Computed values

| Formula | Symmetry | Case | Method | Remark | Result |
|---|---|---|---|---|---|
| acetylacetone (enol) adsorbed on α-cristobalite SiO2(101) with 4.9 Si-H per nm² | - | molecular adsorption, coverage 0.61 nm⁻² | rev-vdW-DF2//r2SCAN+rVV10 | not checked against measurements; at best metastable, as a reacted form is lower in r2SCAN+rVV10 | adsorption energy, negative when adsorption is favourable -0.37 eV |
| amorphous In-Zn oxide (In:Zn = 1:5) | - | O atom (neighbours Zn at 1.89 Å (which has 3 O), Zn at 1.94 Å (4 O), Zn at 1.98 Å (4 O), Zn at 2.00 Å (4 O); 3.04 Å from the defect) at an O vacancy (charge +2; the missing O was bonded to 1 In and 3 Zn; nearest metals Zn at 2.4 Å, Zn at 2.5 Å, Zn at 2.7 Å, Zn at 3.1 Å and In at 3.1 Å), 1 eV broadening, energy scale calibrated to ZnO's measured peak | r2SCAN with half a core hole | not checked against measurements; a learned potential made the glass; includes a lasting rearrangement of the glass | σ<sub>peak</sub> (O K-edge absorption, 1st of 2 peaks) 0.65 Mb; peak absorption cross section at the oxygen K edge (2nd peak out of 2) 1.31 Mb |
| amorphous oxide of In and Ga in the atomic ratio 1:1 | - | random O atom, no defects introduced | r2SCAN with a full core hole | such values missed their lab check; a learned potential made the glass | site-averaged O K-edge XANES centroid for O coordinated by 4 In (3 sites, range 528–548 eV, broadening 1 eV, aligned to the experimental ZnO peak) 538.05 eV; normalized first moment of the O K-edge XAS (528 to 548 eV, 1 eV broadening, aligned to the measured ZnO peak), averaged across the 17 sites with bonds to 1 In and 2 Ga 538.73 eV |
| ligand-exchange pathway from Si(CH<sub>2</sub>CH<sub>3</sub>)(CH<sub>3</sub>)<sub>3</sub> + Zn(C<sub>2</sub>H<sub>5</sub>)<sub>2</sub> to Si(CH<sub>2</sub>CH<sub>3</sub>)<sub>2</sub>(CH<sub>3</sub>)<sub>2</sub> + Zn(C<sub>2</sub>H<sub>5</sub>)(CH<sub>3</sub>) in the gas phase | - | - | r2SCAN-D4//ωB97X-D3(BJ) | not checked against measurements | 298 K reaction enthalpy -8.5 kJ mol⁻¹ |
| manganese-containing Σ = 3 (112)[1-10] symmetrical tilt boundary in face-centred cubic Cu | - | Cu-site substitution, solute areal density 1.6 nm⁻² | r2SCAN meta-GGA | - | shortest Mn–Cu interatomic distance 2.54 Å; net Bader charge of the Mn solute atom 0.73 e; normal expansion relative to the clean grain boundary 0.03 Å; manganese solute magnetic moment 3.98 μ_B |
| hydroxylated hexagonal La2O3(0001), with 10.0 OH per nm² | - | surface O atom (bonded to O and 3 La; 2.7 Å below the adsorbate-free surface's top heavy atom) beside reacted F2 (split into 2 × F (on La)), coverage 0.83 per nm² | PBEsol ΔSCF on r2SCAN+rVV10 geometries | its lab check passed, but had no case like this; one of several forms of this termination; the surface is metastable, as it has a lower form; other products may be lower; a little less sure, as it converged slowly | O 1s core-level binding energy (CLBE, from the surface's pre-adsorption vacuum level, aligned to one measured peak) 535.20 eV |
| carbon substituting for silicon with added fluorine close to the interface of SiO<sub>2</sub> with the (0001) and (000-1) faces of 4H-SiC | - | 3.2 Å into the 4H-SiC from its (0001) silicon-face interface with SiO<sub>2</sub> (interface 1) | HSE06 hybrid DFT | one site in one model; its depth differs with its charge; not checked against measurements | E<sub>bind</sub>(F) w.r.t. F_i 7.3 Å into 4H-SiC, positive if bound, E<sub>F</sub> = E<sub>midgap</sub> of 4H-SiC 1.32 eV; F binding energy, interstitial reference 7.3 Å into the 4H-SiC (positive = bound), n-type limit with E<sub>F</sub> at the 4H-SiC CBM 0.04 eV |
| Fe_Zr in free-standing monolayer 1T-ZrSe<sub>2</sub> | - | - | r2SCAN+rVV10 | depends on the cell's size; not checked against measurements | formation energy when neutral (from bcc Fe and hcp Zr) 4.79 eV |
| fluorinated hexagonal (wurtzite) ZnO(10-10) with a surface F density of 11.9 nm⁻² | - | F atom (bonded to 2 Zn of the surface) of reacted XeF2 (split into FXe (on O) and F (on Zn)), adsorbed at a surface density of 0.75 × 10¹⁴ per cm² | PBEsol ΔSCF on r2SCAN+rVV10 geometries | not checked against measurements; the surface is metastable, as it has a lower form; other products may be lower | F 1s XPS chemical shift referenced to the F atom bonded to Xe in the free XeF<sub>2</sub> molecule -0.92 eV |
| anatase (titanium(IV) oxide) | - | H-Mg pair (H<sub>i</sub>–Mg<sub>Ti</sub>), charge 0, spin 1/2, about Cs symmetry, nucleus: O with 3 Ti at 1.91 to 2.00 Å, 2.7 Å from the atom with the most spin, mean of 2 alike | PBEsol on HSE06 geometries | this charge is never the stable one | isotropic ¹⁷O hyperfine constant A<sub>iso</sub> -7.59 MHz; anisotropic ¹⁷O hyperfine coupling constant b (A∥ = a + 2b) -10.1 MHz; C<sub>Q</sub>(¹⁷O) -1.09 MHz; Voronoi spin population of the atom 0.064 electrons |
| amorphous indium gallium zinc oxide with an atomic ratio of In:Ga:Zn = 4:2:3 | - | In atom (neighbours O at 2.09, 2.10, 2.11, 2.13 and 2.21 Å; nearest metal Zn at 2.97 Å; 5.12 Å from the defect) at an O vacancy holding one H (charge 0; as H on metal; the missing O was bonded to 1 In, 1 Ga and 2 Zn; nearest metals Zn at 1.8 Å, Ga at 1.9 Å, Zn at 2.1 Å, In at 2.6 Å and Zn at 3.3 Å) | HSE06 on r2SCAN geometries | a learned potential made the glass; it may ionize in a larger cell; this form is never the stable one in HSE06 | atomic s spin population ρ<sub>s</sub> in the PAW sphere 0.007 electrons; l = 1 projected spin population in the atom's PAW augmentation sphere 0.002 electrons; d spin density integrated over the atom's PAW sphere 0.001 electrons |
| amorphous Ga-Zn oxide (Ga:Zn = 2:1) | - | Ga atom (bonded to 4 O at 1.80 to 1.95 Å), defect-free, quenched sample 7 | r2SCAN with semicore states | such values missed their lab check; a learned potential made the glass | ⁷¹Ga quadrupolar coupling constant C_Q 22.6 MHz |
| a single Mn adatom on bare Si(100), with buckled dimers (p(2×2)) | - | - | rev-vdW-DF2 | the same calculation in r2SCAN+rVV10 missed its lab check on metal adatoms; the adatom is metastable, as it's lower once it enters or rearranges the surface; functionals disagree on its spin | energy of adsorption from the free atom (negative for stable adsorption) -2.834 eV |
| monoclinic HfO2 | P21/c | C on O's site next to Sr on Hf's site, charge -1, spin 1/2, on the O site with 3 Hf at a mean 2.08 Å, about C1 symmetry, nucleus: O with 3 Hf at 2.04 to 2.15 Å, 2.71 Å from the atom with the most spin | HSE06 hybrid DFT | - | ¹⁷O principal hyperfine coupling constant (smallest in magnitude) -5.89 MHz; intermediate-magnitude principal value of the ¹⁷O hyperfine tensor -6.25 MHz; largest-magnitude principal value of the ¹⁷O hyperfine tensor -19.1 MHz; core spin-polarisation contribution to A<sub>iso</sub>(¹⁷O) 3.32 MHz |
| interstitial O in the near-interface region of the Al<sub>2</sub>SiO<sub>5</sub>/GaN(0001) system | - | 1.3 Å into the amorphous Al2SiO5 from interface 2, the N face, (000-1), of GaN against Al2SiO5, bonded to 2 Al + 1 Si at charge +2, bonded to 3 Al at charge -2, Fermi level at the VBM of GaN, against O2 molecules | HSE06 hybrid DFT | one site in one model; includes a wider rearrangement of the stack; its depth differs with its charge; not checked against measurements | formation energy of the defect with charge q = -2 3.23 eV |
| gas-phase protolysis TiCpCl3 + HI → TiCl3I + CpH | - | - | ωB97X-D3(BJ) | - | S(TS) − S(separated reactants) at 298 K and 1 bar on the singlet spin surface -175.5 J/(mol K); ΔE<sub>ZPE</sub> (singlet TS minus separated reactants) 3.0 kJ mol⁻¹ |
| amorphous Ta2O5 with 4.7 OH per nm² | - | reaction O-H* + O-Hf(C5H5)(NMe2)2* → (O)2Hf(C5H5)(NMe2)* + HNMe2 (later ligand exchange; following O-H* + HfCp(NMe2)3 → O-Hf(C5H5)(NMe2)2* + HNMe2; the grafted Hf is bonded to one O of the surface), 1.27 nm² cell | r2SCAN+rVV10 | one patch of a glass that a learned potential made; the starting surface has a lower form | saddle-point distance R(H···N) of the bond formed in the reaction 1.30 Å; saddle-point distance R(Hf···O) of the bond formed in the reaction 3.39 Å; TS bond length of the scissile O-H bond 1.19 Å; TS bond length of the scissile Hf-N bond 2.17 Å; TS imaginary frequency (lower bound) 658 1/cm |
| the reaction H2O* + O* → 2 OH* on Rh(100) | - | - | harmonic transition-state theory on RPBE//rev-vdW-DF2 | the saddle is mainly another motion than the bond's breaking | 200 °C forward rate constant per site at unit coverages, log10(k/s⁻¹) 10.9; 300 °C forward rate constant per site at unit coverages, log10(k/s⁻¹) 10.8; 400 °C forward rate constant per site at unit coverages, log10(k/s⁻¹) 10.7 |
| HfZrO4 | Pc | La on Hf's site next to Ta on Hf's site, an ordered alloy, in its lowest form at each charge | DD-r2SCAN | not checked against measurements | V<sub>rel</sub> (q = 0) 10.7 Å³; biaxial strain coefficient of the formation energy, (001) plane, tensile strain positive, charge state q = 0 -213 meV/%; ∂E<sub>form</sub>/∂ε for [100] uniaxial loading with free lateral relaxation, tensile strain positive, charge 0 -64 meV/% |
| the reaction Ru(acac)2(CO)2* → Ru(CH3C(O)CHC(CH2)O)(acac)(CO)2* + H* on Ru(10-15) precovered with 8.9 H per nm² | - | 1.69 nm² cell, acac: acetylacetonate | harmonic transition-state theory on optB88-vdW//rev-vdW-DF2 | the same calculation in rev-vdW-DF2 missed its lab check on clean surfaces' barriers; any barrier to entering the layer is left out; may be too fast, as any rise to the separated fragments isn't counted | log10 of the unblocked reaction probability per gas-surface encounter at 300 °C (no blocking by the layer) 0.0 |
| Si substituting for Co at the coincidence interface of Si-terminated CoSi2(111) with Ta-terminated WC-type TaN(0001) | - | Γ = 1/0.86 nm⁻² (antisite atoms), 7:12 surface-cell registry, azimuthal rotation 10.9°, TaN strained -2.2% and -2.2% | RPBE | the same calculation in r2SCAN missed its lab check; an idealized interface, with no sites tried inside the TaN; the conductor would break within itself first | change in work of separation per antisite atom from the Rice–Wang model, antisite on the TaN fracture surface, negative for embrittlement -0.40 eV |
| nitrogen vacancy with an added hydrogen atom near the interface of SiO<sub>2</sub> deposited on the polar faces of GaN | - | 1.3 Å deep in GaN, interface 1, Ga-face (0001) GaN/SiO<sub>2</sub> | TASK | one site in one model; a metastable level in HSE06; includes a wider rearrangement of the stack; its depth differs with its charge; the same calculation in HSE06 missed its lab check | thermodynamic charge-state transition energy (+2/+1) from the valence band top of GaN 2.30 eV; thermodynamic charge-state transition energy (+1/0) from the valence band top of GaN 0.90 eV |
| aqueous cleavage of the Ti-N bond of Ti(OH)3-NHTi(OH)3 (a cluster model of the oxidised surface of a nitride of Ti) by acetic acid | - | with 3 extra explicit water molecules and 1 M etchant, route where the new group first attaches to the metal | LC-ωPBE-D3(BJ)/SMD//B3LYP-D4 | this method missed its lab check; no saddle was found, so a constrained structure stands in for it; includes the metal's uptake of water; the metal may hold too few waters; forms with a further bridge, which can be much lower, were left out | ΔG of TS2 vs. separated reactants (Ti–N cleavage, 25 °C) -23.9 kJ mol⁻¹ |
| complex of SiHCl(CH<sub>2</sub>CH<sub>3</sub>)<sub>2</sub> with Zn(C<sub>2</sub>H<sub>5</sub>)Cl formed when SiHCl<sub>2</sub>CH<sub>2</sub>CH<sub>3</sub> and Zn(C<sub>2</sub>H<sub>5</sub>)<sub>2</sub> exchange ligands in the gas phase | - | multiplicity: singlet | ωB97X-D3(BJ) | - | length of the Si–Cl bond that is cleaved in the reaction 3.86 Å; silicon-chlorine bond order from Mayer analysis for the bond that the reaction breaks 0.00; length of the Zn–C bond that is cleaved in the reaction 3.82 Å; zinc-carbon bond order from Mayer analysis for the bond that the reaction breaks 0.00; silicon–carbon distance for the bond that the reaction forms 1.86 Å; bond order (Mayer) of the Si–C bond formed on going from reactants to products 1.11 |
| O vacancy with added 2 Cl near the interface of SiO2 on Si(001) (model 2) | - | Si side of interface 1, d = 0.8 Å | HSE06 hybrid DFT | one site in one model | M<sub>tot</sub> (spin) for charge state 0 0.00 μ_B |
| amorphous In-Ga-Zn oxide (In:Ga:Zn = 2:1:3) | - | O atom (bonded to 3 In and 1 Ga; 3.14 Å from the defect) at an O vacancy (charge 0; the missing O was bonded to 1 Ga and 3 Zn; nearest metals Ga at 1.6 Å, Zn at 1.7 Å, Zn at 1.9 Å, Zn at 2.4 Å and Zn at 3.4 Å) | r2SCAN meta-GGA | such values missed their lab check; a learned potential made the glass | electric quadrupole coupling constant C_Q of the O-17 nucleus 2.39 MHz; electric field gradient asymmetry parameter 0.78 |
| SiH<sub>2</sub>Cl<sub>2</sub>* dissociation into SiH<sub>2</sub>Cl* and Cl* on Si-terminated Mo<sub>3</sub>Si(110) with 7.4 preadsorbed Br atoms per nm² | - | 1.35 nm² surface supercell | rev-vdW-DF2 | this method missed its lab check on clean surfaces' barriers; it binds differently on the clean surface | coverage-induced shift of the transition-state energy from its clean-surface value, both relative to the gas phase 3.17 eV |
| amorphous oxide of In and Ga in the atomic ratio 1:5 | - | O atom (neighbours Ga at 1.87 Å (which has 4 O), Ga at 1.89 Å (5 O), Ga at 1.99 Å (5 O)), melt-quench model no. 5, without defects, 1 eV smearing, energy calibration from the experimental ZnO peak position | r2SCAN with a full core hole | not checked against measurements; a learned potential made the glass | σ<sub>peak</sub> (O K-edge absorption, 1st of 3 peaks) 1.37 Mb; peak absorption cross section at the oxygen K edge (2nd peak out of 3) 0.86 Mb; maximum cross-section of the 3rd of 3 peaks in the O K-edge absorption spectrum 0.56 Mb |
| BP:Ge (F-43m, [Ge] = 2.7×10²¹ cm⁻³, 6.25% of the P sublattice) | - | neutral dopants arranged periodically, fixed undoped r2SCAN cell, without spin-orbit interaction | TASK on r2SCAN geometries | not checked against measurements | free holes per dopant 1 |
| gas-phase dissociative electron attachment e⁻ + PMe2(tBu) → PMe2 + tBu⁻ | - | - | PBE0-D3(BJ)//ωB97X-D3(BJ) | not checked against measurements | thermochemical threshold E<sub>th</sub>(0 K) 2.84 eV |
| 2H-tungsten(IV) selenide | P6<sub>3</sub>/mmc | vacancy-P pair (V<sub>W</sub>–P<sub>Se</sub>), 2H structure with measured lattice constants, Cs-symmetric defect in charge state -1 | r2SCAN meta-GGA | the ground state's spin is unsure | length of the defect's P-Se bond 2.329 Å; total spin magnetic moment 2 μ_B |
| cubic zinc monosulfide | - | H-Cl pair (H<sub>i</sub>–Cl<sub>S</sub>), charge 0, C2v symmetry, atom: the defect's Cl, with 4 Zn and 1 H as neighbours | r2SCAN meta-GGA | - | on-site IFC along the stiffest principal axis (rest of the lattice fixed) 7.41 eV/Å²; intermediate principal value of the onsite force-constant tensor Φ<sub>ii</sub> (all other atoms clamped) 5.89 eV/Å²; smallest eigenvalue of the on-site force-constant matrix with all other atoms held fixed 1.57 eV/Å² |